Simulation summary

Crystal  Symmetry  Case  Method  Computed band gap [eV]
Rb2KOCl  Cmcm  (110) surface, 11.8 Å film  hybrid DFT (HSE06)  1.78